Simulation summary

- alpha-aluminum oxide (space group R-3c), Ir on the Al site (Ir_Al), charge +2, spin 1, about C1 symmetry, nucleus: O with 3 Al at 1.88 to 2.04 Å and 1 Ir at 1.93 Å, 1.93 Å from the atom with the most spin: DFT-HSE06 net p spin on the atom (in its PAW sphere) 0.099 electrons